We ran HSE06 hybrid DFT on Li2TeF6 in P-31m (remark: doubtful: it includes the strain energy of another functional's geometry) and found that its E_form is -2.49 eV per atom.
We ran HSE06 hybrid DFT on MgCoO3(10-11) in R-3 (8.1 Å film) and found that its largest local spin magnetic moment μ_spin is 2.199 Bohr magnetons.
We ran PBEsol+DMFT on Fe3Pt2(101) in I4/mmm (7.9 Å film) and found that its theoretical band-gap energy is 0.00 eV.
When Sc6RuGa2 in P-62m is calculated with BEEF-vdW (remark: doubtful: it includes the strain energy of another functional's geometry), the E_form is -0.44 eV per atom.
We ran HISS on EuIrSn2 in Cmcm and found that its net magnetic moment μ is 1.77 Bohr magnetons per atom.
When a slab model of the (100) surface of HfPtPd2 (about 10 Å thick ({110} on the underlying tetragonal axes), with Ni for the outermost Pd) is calculated with r2SCAN meta-GGA, the theoretical band-gap energy is 0.00 eV.
When Si2GeC2 in Cm is calculated with PET-OMat-S (machine-learned potential), the polycrystalline longitudinal elastic wave velocity vl is 8.811 km/s, the aggregate shear-wave velocity VS is 5.429 km/s and the ΘD (elastic) is 768.4 K.
We ran DFT-LDA on Ca4Mg in P-421c (remark: doubtful: it includes the strain energy of another functional's geometry) and found that its E_form is 0.07 eV per atom.
We ran PET-OMat-S (machine-learned potential) on AuInSb in F-43m and found that its elastic stiffness c11 is 64.95 GPa, its elastic stiffness c12 is 54.74 GPa and its elastic stiffness c44 is -6.13 GPa.
When MgBe2Zn2S5(11-20) in R3m (7.3 Å film) is calculated with DFT (PBEsol), the electron affinity is 3.16 eV.
When SrSnO3(11-20) in R-3c (8.6 Å film) is calculated with r2SCAN+D3(BJ)-ATM, the electron affinity is 4.44 eV.
We ran SevenNet-0 (machine-learned potential) on Sn3O4 in Pbam (remark: doubtful: it relaxed to a cell whose proportions differ from the given one's by over 8%) and found that its V/N is 16.9 Å³/atom.
When a slab model of the (110) surface of PtGe2 (about 11 Å thick, with Pd for the outermost Pt) is calculated with rev-vdW-DF2, the theoretical band-gap energy is 0.00 eV.
We ran sX-LDA on Rb2NaP(10-10) in P63/mmc (4.6 Å film) (remark: doubtful: it includes the strain energy of another functional's geometry) and found that its γ_surf is 0.22 J/m².
We ran HSE06 hybrid DFT on Nb substituting for Ta (site 2 of 4) in Ta4WTiC6 in P3m1 (1 in 16) (remark: doubtful: it includes the strain energy of another functional's geometry) and found that its energy of substitution is -0.10 eV.
We ran r2SCAN meta-GGA on Fe4Co(001) in Fmmm (9.9 Å film) and found that its net magnetic moment μ is 2.59 Bohr magnetons per atom.
We ran HSE06 hybrid DFT on Ni2Zr3Ge4 in C2/m and found that its near-Fermi-level density of states (DOS, window half-width ≈ 0.2 eV) is 0.349 states/eV per atom.
We ran DFT (PBEsol) on V5RhPt4 in P4/mmm and found that its E_form is -0.54 eV per atom.
When a free-standing 2D crystal of ScSbSe2Te in Cm (2 layers) is calculated with r2SCAN+D3(BJ) (remark: doubtful: the gap is so narrow that the bands may be inverted), the harmonic average of the effective mass of holes over crystal directions is 0.677 m0.
We ran HSE06 hybrid DFT on ZrMoSi(001) in Pnma (12.3 Å film) (remark: doubtful: it includes the strain energy of another functional's geometry) and found that its γ_surf is 2.67 J/m².
When the H_i (q = 0) defect in Mg2Cd5STe6 in Cm (28-atom cell) is calculated with DFT (PBEsol), the largest atomic shift in the host crystal is 0.564 Å.
When Ti substituting for Hg in Cu2HgSiS4 in Pmn21 (1 in 4) is calculated with r2SCAN+rVV10, the theoretical largest eigenvalue gap in the neighborhood of the Fermi level is 0.445 eV and the theoretical HOMO-LUMO energy gap ΔEHL is 0.054 eV.
We ran r2SCAN meta-GGA on W4Mo4Cr(010) in Fmmm (14.0 Å film) and found that its work function φ is 4.29 eV.
When Ba3Pd2Ga2 in Immm is calculated with HSE12, the theoretical band-gap energy is 0.00 eV.